First-principles data

crystal, symmetry, functional, remark, result
Ca₃H₄Br₂, I4/mmm, r2SCAN+rVV10, or more, largest principal value of the conduction-band effective mass tensor 50 mₑ; hole effective mass in the heaviest direction 50 mₑ
KLaCdO₃, R3m, "r2SCAN, averaged at 300 K", -, avg. mh* 2.30 mₑ
LiVO2, I41/amd, r2SCAN+U, -, cell volume per atom 8.9 A^3/atom
AcSbTe₂, Amm2, rev-vdW-DF2, -, net spin moment 0.00 μB per atom
barium hydride nitride, P6₃/mmc, r2SCAN+rVV10, -, net spin moment 0.00 μB per atom
CaIrAs, P213, r2SCAN+rVV10, -, cell volume per atom 21.4 A^3/atom
Cu₇Sn, Fm-3m, r2SCAN, -, calculated density 9.16 g cm⁻³; decomposition energy ΔEd (compound minus competing phases) 59 meV atom⁻¹; cohesive energy (E_coh) 3.76 eV/atom; D(EF) 0.24 per eV per atom
Li₂BiCuI₆, R3, r2SCAN+D4, -, cell volume per atom 34.9 A^3/atom